formula, symmetry, system, theory, remark, result
the reaction Hf(NH3)Cl4* → HfCl4* + NH3* on Hf/N-terminated HfN(100), -, -, RPBE//rev-vdW-DF2, no saddle was found on the path, Ea along the proposed path (from the adsorbed reactant) 0.78 eV
amorphous In-Zn oxide (In:Zn = 1:2), -, "Zn atom (with a share of the trapped electrons; neighbours O at 1.93 and 1.97 Å; nearest metal Zn at 2.47 Å; 1.83 Å from the defect) at an O vacancy (charge 0; the missing O was bonded to 5 Zn; nearest metals Zn at 1.7 Å, Zn at 1.8 Å, Zn at 2.0 Å, Zn at 2.1 Å and Zn at 2.5 Å)", DFT-r2SCAN, a learned potential made the glass; it may ionize in a larger cell, increase in s-electron count within the atomic sphere relative to the same atom without the defect 0.09
diamond cubic Si, -, "nearest-neighbor Sn(Si)–Zn(Si) pair, net spin 1 μB at charge -1 and 0 μB at charge -2", DFT-r2SCAN, "such barriers missed their lab check, and real ones can be far lower", "classical electron capture barrier at charge -1 from the configuration coordinate diagram 0.01 eV; Marcus barrier height for electron trapping at the defect with charge -1 0.01 eV; Eb (Marcus), hole capture, q = -2 0.84 eV"
LaF₃ bulk phase, P-3c1, etch reaction LaF3(s) + 3 H2O(g) → La(OH)3(g) + 3 HF(g), ωB97M-V//r2SCAN+rVV10, only r2SCAN+rVV10 has a lab check's verdict, "overall reaction energy, normalised to the number of atoms removed 6.81 eV"
hexagonal La₂O₃, P-3m1, "C(La), charge +1, at a 4-fold site of O, 4-fold site of O and a 4-fold site of O, C1 symmetry, local vibrational mode: the 2nd highest of 6", PBEsol at r2SCAN's lattice, "its lab check passed, but had no case like this; the structure may be metastable in r2SCAN", harmonic wavenumber 1305 1/cm
GaAl7N8, Cm, "P on Ga's site, an ordered alloy, with the pure elements as reservoirs", DFT-HSE06, not checked against measurements, formation energy E_f of the defect with charge -2 for a Fermi level at the top of the valence band 13.28 eV
AP-stacked heterobilayer of GaSe-structured AlSe over PtSe₂ with the AbC BaaB stacking sequence, -, "sites lettered from the bottom, anions in capitals, strained to a common lattice", DFT (LDA), not checked against measurements, theoretical electronic band gap 1.14 eV
gas-phase dissociative electron attachment e⁻ + SbCl2(OiPr) → SbCl2⁻ + OiPr, -, -, PBE0-D3(BJ)//ωB97X-D3(BJ), not checked against measurements; a ground state's spin is unsure, thermodynamic threshold energy at 0 K 1.25 eV
β-Ga₂O₃, -, "Pd(Ga), charge 0, spin 1/2, on the Ga site with 6 O at a mean 2.00 Å, about C1 symmetry, nucleus: O with 2 Ga at 1.84 to 1.95 Å and 1 Pd at 2.02 Å, 2.02 Å from the atom with the most spin", DFT-HSE06, -, ¹⁷O HFC principal value Aii (lowest in magnitude) -16.8 MHz; ¹⁷O principal hyperfine coupling constant (middle by magnitude) -17.1 MHz; principal component of A(¹⁷O) with the largest absolute value -33.2 MHz; core spin-polarisation contribution to A_iso(¹⁷O) 3.67 MHz
CdSe, P6₃mc, "Li interstitial at the (0001) I2 stacking fault, charge +1, relative to its lowest site in the bulk on the polar fault's lower-energy side", PBEsol on rescaled r2SCAN geometries (VASP), not checked against measurements; uncertain by about 0.01 eV from the potential step across the fault, site energy E_site for a position adjacent to 4 Se and offset 1.3 Å from the middle of the fault toward the anion-polar face -0.115 eV
GdScO₃ with the perovskite structure, -, "(110) film at 0% biaxial strain, space group P-1, pseudocubic axes a ≤ b", DFT-PBEsol, the same calculation in r2SCAN+rVV10 missed its lab check; r2SCAN+rVV10 missed a lab check of how strain shifts anatase's soft mode, soft-mode frequency along the a axis 164 1/cm; soft-mode frequency along the b axis 120 1/cm; soft-mode wavenumber along c 164 1/cm; relative weight of the soft mode in the phonon part of the permittivity (E ∥ a) 0.26; fraction of the b-axis ionic permittivity due to the soft mode 0.60; soft-mode fraction of the ionic dielectric constant along c 0.27
non-crystalline Ga-Zn oxide of metal composition Ga:Zn = 1:1, -, "O atom (neighbours Ga at 1.88 Å (which has 4 O), Zn at 2.01 Å (4 O), Zn at 2.04 Å (4 O), Zn at 2.07 Å (4 O); 3.14 Å from the defect) at an O vacancy (charge +2; the missing O was bonded to 2 Ga and 1 Zn; nearest metals Ga at 3.0 Å, Zn at 3.0 Å, Ga at 3.0 Å, Ga at 3.0 Å and Ga at 3.7 Å), 1 eV broadening, energy scale calibrated to ZnO's measured peak", LAK with a full core hole on r2SCAN geometries, not checked against measurements; a learned potential made the glass; includes a lasting rearrangement of the glass, cross section at the 1st of 2 maxima in the O K-edge NEXAFS spectrum 1.18 Mb; σ_abs at O K-edge peak 2 of 2 0.40 Mb
wurtzite AlN, P63mc, "Mg on Al's site next to Zn on Al's site, charge -1, spin 1/2, about Cs symmetry, nucleus: N with 3 Al at 1.85 to 1.86 Å and 1 Mg at 2.07 Å, 3.15 Å from the atom with the most spin", DFT-HSE06, -, PAW-sphere p spin population of the atom 0.041 electrons
gas-phase protolysis W((CH3)3CN)2(N(CH3)2)2 + N2H4 → W((CH3)3CN)2(N(CH3)2)(NH2NH) + HN(CH3)2, -, -, r2SCAN-D4//ωB97X-D3(BJ), the same calculation in ωB97M-V missed its lab check on transition metals' reaction enthalpies, ΔH of reaction at 298 K 0.3 kJ/mol
oxidation of the Si–Ge bond in SiH(GeH₃)(OH)-GeH₃ (a cluster model of SiGe) by aqueous H₂O₂ in the presence of F⁻, -, "3 further explicit waters, etchant at 1 mol/L, its parts already together, multistep oxidation", LC-ωPBE-D3(BJ)/SMD//B3LYP-D4, this method missed its lab check; the change with temperature is unreliable; ωB97M-V's barriers for Ge and SiGe are far above those from measured etch rates, "log10 k (Eyring, per bond, k in s⁻¹, 80 °C, 1 M preassociated etchant) -1.7"
"3C-SiC(001)-2×1, otherwise covered with H", -, "reaction F* + H* → HF(g) (recombinative desorption) at the two atoms of one dimer (Si-F and Si-H), 1.52 nm² cell", RPBE//r2SCAN+rVV10, not checked against measurements, reaction energy ΔEr to the isolated products 3.64 eV